formula, space group, method, calculated electronic band gap [eV]
strontium tungsten oxide, R-3m, QSGW, 3.6